Calculated properties

Within r²SCAN, an O atom (bonded to 2 Ga and 1 Zn; 3.42 Å from the defect) at an O vacancy (charge +2; the missing O was bonded to 1 Ga and 2 Zn; nearest metals Zn at 1.9 Å, Ga at 2.1 Å, Zn at 2.6 Å, Zn at 2.8 Å and Zn at 3.3 Å) in amorphous InGaZnO4 (remark: such values missed their lab check; a learned potential made the glass) is found to have a nuclear quadrupole coupling constant C_Q of ¹⁷O of 4.68 MHz and a quadrupole asymmetry parameter η of 0.64. Within LAK on r2SCAN geometries, an O atom (bonded to 3 In and 1 Zn; 2.58 Å from the defect) at an O vacancy holding one H (charge -1; as H on metal; the missing O was bonded to 3 In and 1 Zn; nearest metals Zn at 1.6 Å, In at 2.1 Å, In at 2.2 Å, In at 3.6 Å and In at 3.7 Å) in amorphous In-Ga-Zn oxide (In:Ga:Zn = 4:1:1) (remark: such values missed their lab check; a learned potential made the glass; it may ionize in a larger cell; metals trap two of the electrons, and in HSE06 such forms are almost never as stable as charge +1; includes a lasting rearrangement of the glass) is found to have a nuclear quadrupole coupling constant C_Q of ¹⁷O of 2.88 MHz. An O atom (bonded to 2 In and 1 Ga; to 2 In and 2 Ga without the defect; 3.87 Å from the defect) at interstitial H (charge +1; as a hydroxyl; nearest metals Zn at 2.4 Å, Ga at 2.5 Å, In at 2.6 Å, In at 2.7 Å and In at 2.7 Å) in amorphous indium gallium zinc oxide with an atomic ratio of In:Ga:Zn = 2:1:1 was studied in HSE06 on r2SCAN geometries (remark: such values missed their lab check; a learned potential made the glass; the sign means little, as η is near 1), where its nuclear quadrupole coupling constant C_Q of ¹⁷O equals -4.13 MHz. Within HSE06 on r2SCAN geometries, an O atom (bonded to 1 Ga and 2 Zn; 3.32 Å from the defect) at an O vacancy (charge +2; the missing O was bonded to 1 Ga and 2 Zn; nearest metals Zn at 2.0 Å, Ga at 2.1 Å, Zn at 2.3 Å, In at 3.5 Å and Ga at 3.6 Å) in amorphous indium gallium zinc oxide with an atomic ratio of In:Ga:Zn = 4:2:3 (remark: such values missed their lab check; a learned potential made the glass) is found to have a nuclear quadrupole coupling constant C_Q of ¹⁷O of 6.19 MHz. An O atom (bonded to 4 In; 2.83 Å from the defect) at interstitial H (charge -1; as H on metal; nearest metals In at 1.8 Å, In at 2.0 Å, In at 2.8 Å, In at 3.0 Å and In at 3.4 Å) in amorphous indium gallium zinc oxide with an atomic ratio of In:Ga:Zn = 3:1:2 was studied in LAK on r2SCAN geometries (remark: such values missed their lab check; a learned potential made the glass; usually not the lowest form at this charge; includes a lasting rearrangement of the glass; the sign means little, as η is near 1), where its nuclear quadrupole coupling constant C_Q of ¹⁷O equals -2.32 MHz. Within r²SCAN, an O atom (bonded to 3 In; 3.49 Å from the defect) at interstitial H (charge +1; as a hydroxyl; nearest metals Ga at 2.4 Å, In at 2.6 Å, In at 2.6 Å, In at 2.9 Å and In at 3.2 Å) in amorphous In-Ga-O with In:Ga = 1:1 (remark: such values missed their lab check; a learned potential made the glass) is found to have a nuclear quadrupole coupling constant C_Q of ¹⁷O of 4.68 MHz and a quadrupole asymmetry parameter η of 0.45.